Calculated properties

* SiSr in Cmcm, (100)-oriented surface, 7.1-Å-thick slab: LDA surface energy 1.07 J/m²